Simulation summary

At the HSE06 hybrid DFT level, Ni substituting for Si (site 4 of 6) in Ru5Co3Ge2Si6 (P4mm) (16.7% Ni) (remark: doubtful) shows a net spin moment of the cell of 5.305 μB.

According to DD-RSH-CAM, a neutral Se-site vacancy (V_{Se}) (site 2 of 3) in WMo2S3Se3 (P3m1) (36-atom host supercell) has a computed widest gap near the Fermi level of 0.775 eV and a computed gap between filled and empty levels of 0.775 eV.